Simulation summary

gas-phase formation of Sn(CH₃O)₂(CH₃)₂ and CH₄ from Sn(CH₃O)(CH₃)₃ and CH₃OH by protonolysis / ωB97M-V//ωB97X-D3(BJ) / enthalpy of reaction at 298 K: -55.3 kJ/mol / reaction Gibbs energy ΔrG at 100 °C and 1 bar: -45.3 kJ/mol / reaction Gibbs energy ΔrG at 200 °C and 1 bar: -42.0 kJ/mol / reaction Gibbs energy ΔrG at 300 °C and 1 bar: -38.5 kJ/mol / reaction Gibbs energy ΔrG at 400 °C and 1 bar: -34.9 kJ/mol